| Compound | Theory | Remark | Atomic adsorption energy with respect to the isolated atom (negative means binding) [eV] |
|---|---|---|---|
| isolated Mn_ad on Al(111) (biaxial tension, ε = 1.5%) | DFT-PBEsol | the same calculation in r2SCAN+rVV10 missed its lab check on metal adatoms | -2.572 |